Formula	Space group	Theory	Remark	Formation energy referenced to the C2/m phases of PbClI and SnClI [meV per atom]
PbSn3Cl4I4	P1	HSE06 hybrid DFT	doubtful: it includes the strain energy of another functional's geometry	1.056